Simulation summary

hybrid DFT (HSE06) gives O on N's site in free-standing monolayer ZrNCl (β) (remark: a carrier spreads over the cell; such sites, shapes and spins missed their lab check) an overall spin moment when the charge is 0 of 1 μ_B, a separation between the O atom and its closest neighbour, Zr, for q = 0 of 2.17 angstrom and a Q_B(O) at q = 0 of -1.39 e.

hybrid DFT (HSE06) predicts that interstitial H near the interface of Si3N4 on Si(001) (4.3 Å into the amorphous Si3N4 from interface 2, bonded to 1 N at charge +1, bonded to 1 Si at charge -1) (remark: one site in one model) has a spin-only total magnetic moment of the supercell, charge state -1 of 0.00 μ_B, a minimum bond length at the H atom (H–Si bond), charge state -1 of 1.432 angstrom and an intrinsic atomic orbital (IAO) partial charge of H in charge state -1 of -0.14 e.

hybrid DFT (HSE06) predicts that a Si monovacancy near the interface between Si4O5N2 and Si(001) (3.3 Å into the Si from interface 2, Si coordination 4) (remark: one site in one model) has a spin-only total magnetic moment of the supercell, charge state -1 of 1 μ_B, a minimum Si–Si distance across the vacancy (q = -1) of 2.84 angstrom and a largest atomic Hirshfeld spin population, on Si, charge state -1 of 0.55 μ_B.

hybrid DFT (HSE06) gives V_O + 2 H near the a-SiO2/a-InGaZnO4 interface (a-InGaZnO4 side of interface 2, d = 0.7 Å) (remark: one site in one model) a spin-only total magnetic moment of the supercell, charge state 0 of 0.00 μ_B.